[DFT (PBEsol)] TiNi₂ (Fd-3m): bulk modulus = 205 GPa